Simulation summary

Q: What does DFT-PBEsol give for a neutral Si vacancy in La2Ag2SiSn (space group P3m1) (24-atom cell) (remark: doubtful: the cells may differ in a second way, such as a distortion that only some of them made, so their differences needn't come from the stated change)?
A: The average DOS within approximately ±0.4 eV of the Fermi level is 0.552 states/eV per atom.